[GFN1-xTB (tight binding)] monoclinic W3SeS4Te (space group Cm, monoclinic) (remark: doubtful: it relaxed to a cell whose proportions differ from the given one's by over 8%): hole mass (harmonic mean over directions) = 0.904 m_e, energy of mixing from W3Se5Te and W3S5Te in the Cm structure = -14.69 meV/atom
[r2SCAN meta-GGA] Pt5Ag6, (100) film, about 9 Å thick ({211} on the underlying cubic axes), with Pd for the outermost Pt: calculated band gap = 0.0 eV
[SOGGA11] orthorhombic KHgC2N2I (space group Cmcm, orthorhombic), Al on the Hg site, 1 out of 6 (remark: doubtful: it includes the strain energy of another functional's geometry): substitution energy = 0.5 eV
[PET-OMAD-S (machine-learned potential)] tetragonal Hf5TiC6 (space group P4/mmm, tetragonal), Y on the Hf site (site 3 of 3), 1 out of 20: substitution energy = 2.4 eV
[HSE06 hybrid DFT] monoclinic ScBi2AlO6 (space group P2_1/c, monoclinic): calculated widest gap near the Fermi level = 3.722 eV, calculated gap between filled and empty levels = 3.722 eV
[HSE06 hybrid DFT] hexagonal Mg3Au (space group P6_3cm, hexagonal): energy of formation = -0.4 eV per atom
[HSE06 hybrid DFT] monoclinic ordered Rb0.2K0.8F (010) surface (space group C2/m, monoclinic), 7.6 Å slab: mean distance to the nearest neighbour = 2.572 Å, distance between the film's outermost nuclei = 5.921 Å, shortest distance between two atoms = 2.534 Å
[DFT (PBEsol)] tetragonal Ti2Ag5 (110) surface (space group I4/mmm, tetragonal), 4.1 Å slab: calculated band gap = 0.0 eV
[DFT-LDA] tetragonal Cs2GeCl5Br (100) surface (space group I4mm, tetragonal), 3.7 Å slab: calculated band gap = 2.3 eV
[GAM] monoclinic CuAl6 (space group C2/m, monoclinic): density of states within about 0.4 eV of the Fermi level = 0.361 states/eV per atom
[r2SCAN meta-GGA] tetragonal MnIr3Al2 (space group P4/mmm, tetragonal), neutral Al vacancy defect, 24-atom cell, chemical potentials of the pure elements: defect formation energy = 3.9 eV
[BEEF-vdW] tetragonal YFe4Sn6 (001) surface (space group I-42m, tetragonal), 4.7 Å slab (remark: doubtful: it includes the strain energy of another functional's geometry): surface energy = 0.8 J/m²
[r2SCAN meta-GGA] La2Ni3IrGe4 (space group P4mm), neutral Ni vacancy (4-fold site), 30-atom cell: mean outward shift of the defect site's first shell of neighbours = 0.052 Å, largest shift of a host atom = 0.154 Å
[r2SCAN meta-GGA] tetragonal MnRh5In4 (101) surface (space group P4/mmm, tetragonal), 12.4 Å slab: work function = 3.9 eV
[PBEsol+DMFT] CuNiIrS4 (space group Imma), Rh substituting for Ir, 1 in 4: largest lasting moment of a d shell in the paramagnet = 0.145 μB, largest instantaneous moment of a d shell = 1.190 μB
[r2SCAN meta-GGA] NaBi2TaO6 (space group R3), Zr substituting for Ta, 1 in 4: net spin moment of the cell = 1 μB, largest spin moment on one atom = 0.169 μB